Simulation summary

formula; space group; system; functional; result
Nb3O8Ti; Pmmm; -; DFT (r2SCAN); formation energy -2.93 eV/atom
In6Te2S; C2/m; -; DFT (r2SCAN); formation energy -0.30 eV/atom
Al6MoO12; R-3; -; B1WC; calculated band gap 3.88 eV
Co2TaY2; Immm; +3% (001) biaxial strain; DFT (r2SCAN); "density of states within about 0.2 eV of the Fermi level 0.868 states/eV per atom; energy relative to the unstrained cell 19.47 meV/atom"